DFT results

Compound; Space group; Theory; Remark; Heat of formation [eV per atom]
AlGaIn2O6; R3, rhombohedral; PBEsol+D3(BJ); doubtful: it includes the strain energy of another functional's geometry; -2.11